Simulation summary

Q: What does DFT (r2SCAN) give for a Zn atom (bonded to 5 O; 1.96 Å from the defect) at an O vacancy (charge +2; the missing O was bonded to 2 In, 1 Ga and 1 Zn; nearest metals Zn at 2.0 Å, In at 2.4 Å, Ga at 2.6 Å, In at 2.8 Å and Zn at 3.2 Å) in amorphous InGaZnO4 (cooled at 3 K/ps) (remark: such values missed their lab check; a learned potential made the glass)?
A: The ⁶⁷Zn C_Q is 24.7 MHz and the η (EFG) is 0.71.